DFT results

Rh3NiAl4 in P4/mmm by r²SCAN+rVV10 → mean density of states in a window of roughly ±0.4 eV centred on EF 0.342 states/eV per atom
Mo5CuAl2 in P-4m2 by DFT (LDA) → mean density of states in a window of roughly ±0.4 eV centred on EF 0.623 states/eV per atom
LiIrBi2O6 in R3, neutral oxygen interstitial (O_i), 30-atom cell by DFT-HSE06 → mean density of states in a window of roughly ±0.4 eV centred on EF 0.260 states/eV per atom
Ba2IrAgN in P4/mmm, carbon incorporated on the nitrogen sublattice (C_N), 1 in 6 by r²SCAN+D3(BJ)-ATM+SOC → mean density of states in a window of roughly ±0.4 eV centred on EF 0.380 states/eV per atom
Ba2MgAg7 in P-4m2, neutral Mg-on-Ag antisite (site 4 of 5), 30-atom cell by DFT-HSE06 → mean density of states in a window of roughly ±0.4 eV centred on EF 0.374 states/eV per atom
NbFeNi2 in I4/mmm, Ta substituting for Nb, 1 in 9 by DFT-PBEsol → mean density of states in a window of roughly ±0.4 eV centred on EF 0.804 states/eV per atom, spin polarization P close to the Fermi level -47.28 %, total magnetization of the cell 15.59 μ_B, largest local spin magnetic moment μ_spin 1.701 μ_B
ZrSn3TeS7 in Pm by r²SCAN+D3(BJ) → mean density of states in a window of roughly ±0.4 eV centred on EF 0.115 states/eV per atom
CaFe2Al3 in Cmcm, neutral iron vacancy defect (Vac_Fe), 24-atom cell by DFT-HSE06 → mean density of states in a window of roughly ±0.4 eV centred on EF 0.333 states/eV per atom, spin polarization P close to the Fermi level 0.98 %, total magnetization of the cell 16.68 μ_B, largest local spin magnetic moment μ_spin 2.807 μ_B
Hf5Si3 in P6_3/mcm, gold incorporated on the hafnium sublattice (Au_Hf) (8-fold site), 1 in 20 by DFT-r2SCAN → mean density of states in a window of roughly ±0.4 eV centred on EF 0.485 states/eV per atom
HfFe5 in F-43m, Sc substituting for Hf, 1 in 4 by DFT-PBEsol → mean density of states in a window of roughly ±0.4 eV centred on EF 0.904 states/eV per atom, spin polarization P close to the Fermi level -16.88 %, total magnetization of the cell 40.05 μ_B, largest local spin magnetic moment μ_spin 2.834 μ_B
BaYCuNiO5 in P4mm by N12 → mean density of states in a window of roughly ±0.4 eV centred on EF 0.394 states/eV per atom
Hf7TiC8 in P4/mmm, neutral hafnium vacancy defect (Vac_Hf) (site 4 of 4), 32-atom cell by DFT-PBEsol → mean density of states in a window of roughly ±0.4 eV centred on EF 0.243 states/eV per atom
LaPdNiSb2 in P4/nmm, neutral Ni vacancy, 30-atom cell by r²SCAN+rVV10 → mean density of states in a window of roughly ±0.4 eV centred on EF 0.436 states/eV per atom
TaW3S2Se6 in Pmm2, neutral tungsten vacancy defect (Vac_W) (site 2 of 3), 24-atom cell by r²SCAN+rVV10 → mean density of states in a window of roughly ±0.4 eV centred on EF 0.258 states/eV per atom
AgAl2Cu2 in P4/m by SCAN+rVV10 → mean density of states in a window of roughly ±0.4 eV centred on EF 0.196 states/eV per atom
Pd2Au3In in Fddd by GAM → mean density of states in a window of roughly ±0.4 eV centred on EF 0.324 states/eV per atom
ScInTe2 in R3m by DFT-HSE06 → mean density of states in a window of roughly ±0.4 eV centred on EF 0.157 states/eV per atom
Pd3Tl2Se2 in R-3m, neutral Pd vacancy, 28-atom cell by DFT-HSE06 → mean density of states in a window of roughly ±0.4 eV centred on EF 0.372 states/eV per atom
SrZn3 (100) surface in C2/m, 6.1 Å film by DFT-HSE06 → mean density of states in a window of roughly ±0.4 eV centred on EF 0.515 states/eV per atom
Y6RuIn2 in P31m, germanium incorporated on the indium sublattice (Ge_In), 1 in 6 by HISS (remark: doubtful: the cells may differ in a second way, such as a distortion that only some of them made, so their differences needn't come from the stated change) → mean density of states in a window of roughly ±0.4 eV centred on EF 0.724 states/eV per atom
SrBi2S6 in P-31m by DFT-PBEsol → mean density of states in a window of roughly ±0.4 eV centred on EF 0.639 states/eV per atom
Ta3Mo2 in R-3m by r²SCAN-L → mean density of states in a window of roughly ±0.4 eV centred on EF 0.774 states/eV per atom
Rh7Pd in Fm-3m by vdW-DF-cx → mean density of states in a window of roughly ±0.4 eV centred on EF 1.559 states/eV per atom
LaTa6Sn6 in P6/mmm, neutral tin vacancy defect (Vac_Sn) (site 1 of 3), 26-atom cell by HSE12 → mean density of states in a window of roughly ±0.4 eV centred on EF 0.369 states/eV per atom
L21 Co2FeSi, lithium incorporated on the silicon sublattice (Li_Si), 1 in 8 by DFT-HSE06 → mean density of states in a window of roughly ±0.4 eV centred on EF 0.142 states/eV per atom, spin polarization P close to the Fermi level 68.99 %, total magnetization of the cell 45 μ_B, largest local spin magnetic moment μ_spin 3.247 μ_B
LaPrLi2In10 in I4/mmm by optPBE-vdW → mean density of states in a window of roughly ±0.4 eV centred on EF 0.679 states/eV per atom, spin polarization P close to the Fermi level 35.29 %, largest local spin magnetic moment μ_spin 2.089 μ_B
NiPS in Pca21, neutral S vacancy, 24-atom cell by DFT-HSE06 → mean density of states in a window of roughly ±0.4 eV centred on EF 0.416 states/eV per atom
1T-niobium diselenide by GFN1-xTB (tight binding) → mean density of states in a window of roughly ±0.4 eV centred on EF 1.043 states/eV per atom
RbO8 in P4/mmm, neutral rubidium vacancy defect (Vac_Rb), 36-atom cell by rVV10 → mean density of states in a window of roughly ±0.4 eV centred on EF 0.404 states/eV per atom
Ni2H in P-3m1, neutral C interstitial, 27-atom cell by DFT-r2SCAN → mean density of states in a window of roughly ±0.4 eV centred on EF 0.991 states/eV per atom, total magnetization of the cell 0.000 μ_B, largest local spin magnetic moment μ_spin 0.000 μ_B
LaScSn6 in P4/mmm by SG4 → mean density of states in a window of roughly ±0.4 eV centred on EF 0.570 states/eV per atom
CsSnSb in C2/m, neutral antimony vacancy defect (Vac_Sb), 36-atom cell by DFT-HSE06 → mean density of states in a window of roughly ±0.4 eV centred on EF 0.141 states/eV per atom